Calculations on RaNi3V2O8(OH)2 [R-3m] with r²SCAN+U yield an E(VB) − E(VB−1) in the spin channel of the valence-band maximum of 0.14 eV. With r2SCAN, we obtain for PbPu2O6 [C2/m] an E(VB) − E(VB−1) in the spin channel of the valence-band maximum of 0.04 eV. With r2SCAN, we obtain for Rb3CdPu2O9 [Cm] an E(VB) − E(VB−1) in the spin channel of the valence-band maximum of 0.68 eV. Calculations on Ca2CrVO6 [P2_1/c] with r²SCAN+U yield an E(VB) − E(VB−1) in the spin channel of the valence-band maximum of 0.20 eV.